DFT results

SnSi3O8 (C2, monoclinic) by SevenNet-l3i5+D3(BJ) (machine-learned potential) => shear modulus (Hill average) 24.36 GPa, Young's modulus (Hill average) 49.42 GPa
TiSi (Cmmm), -1% biaxial strain in the (010) plane by optB86b-vdW (remark: without LO-TO splitting) => highest zone-center phonon 368 cm-1
SnMoTe4 (P2/m) by WC => density of states within about 0.2 eV of the Fermi level 0.668 states/eV per atom
MgZnO2 (P4/mmm, tetragonal), biaxially strained by +1.5% in the (001) plane by PBEsol => volume 10 Å³/atom